Simulation summary

crystal; symmetry; theory; remark; formation energy referenced to the R3m phases of InGaS2 and InGaTe2 [meV/atom]
InGaTeS; R3m; MACE-MPA-0+D3(BJ) (machine-learned potential); doubtful: the cell and its end members may not have kept one structure; 68.25